MACE-MPA-0 (machine-learned potential) predicts that the (001) surface of ZrB₁₂ (space group Fm3̄m, No. 225) (d_slab = 11.1 Å) has a surface energy of 3.09 J/m². DFT-PBE predicts that the (001) surface of rock-salt NaH (d_slab = 16.8 Å) (remark: doubtful: it includes the strain energy of another functional's geometry) has a surface energy of 0.19 J/m². DFT-PBE gives the (112̄0) surface of Ag₂Cu₂Al (space group R3m, No. 160) (d_slab = 8.4 Å) (remark: doubtful: it includes the strain energy of another functional's geometry) a surface energy of 0.94 J/m². DFT (LDA) predicts that the (100) surface of Cd5S3Se2 (space group I-4m2) (4.2 Å film) (remark: doubtful: it includes the strain energy of another functional's geometry) has a surface energy of 0.45 J/m². SevenNet-l3i5 (machine-learned potential) gives the (010) surface of MnCoP (space group Pnma, No. 62) (d_slab = 3.4 Å) a surface energy of 2.03 J/m². PET-OMat-S (machine-learned potential) predicts that the (100) surface of WTiO₄ (space group Imm2, No. 44) (d_slab = 4.0 Å) has a surface energy of 0.42 J/m². MACE-MPA-0 (machine-learned potential) gives the (010) surface of InGaN₂ (space group R3̄m, No. 166) (d_slab = 4.8 Å) a surface energy of 1.39 J/m². DFT (LDA) predicts that the (001) surface of Ga₂Ge₂O₇ (space group C2/c, No. 15) (d_slab = 9.3 Å) (remark: doubtful: it includes the strain energy of another functional's geometry) has a surface energy of 1.06 J/m². PET-MAD-S 1.6 (machine-learned potential) gives the (010) surface of beta-ZrSi (space group Cmcm) (14.8 Å film) a surface energy of 2.02 J/m². DFT-PBEsol gives the (010) surface of Zn₂NCl (space group Pna2₁, No. 33) (d_slab = 10.9 Å) a surface energy of 0.77 J/m². EAM (force field) predicts that the (100) surface of Fe₅Ni₂ (space group C2/m, No. 12) (d_slab = 4.1 Å) has a surface energy of 1.72 J/m². MACE-MPA-0+D3(BJ) (machine-learned potential) gives the (100) surface of LaCuOS (space group P4/nmm, No. 129) (d_slab = 8.0 Å) a surface energy of 1.09 J/m². MACE-MPA-0 (machine-learned potential) gives the (110) surface of B2 CuZn (d_slab = 10.3 Å) a surface energy of 1.04 J/m². DFT-PBE predicts that the (10-10) surface of hcp Cu (space group P63/mmc) (6.6 Å film) (remark: doubtful: it includes the strain energy of another functional's geometry) has a surface energy of 1.74 J/m². Experimentally, Cu (Fm-3m) has a mean surface energy of 1.725 J/m² (crystal-vapour). PW91 predicts that the (100) surface of CuTe2I (space group P21/c) (7.9 Å film) (remark: doubtful: it includes the strain energy of another functional's geometry) has a surface energy of 0.56 J/m². PET-OMAD-S (machine-learned potential) predicts that the (101̄0) surface of Cd₃Zn₃TeS₂Se₃ (space group P31m, No. 157) (d_slab = 18.9 Å) has a surface energy of 0.31 J/m².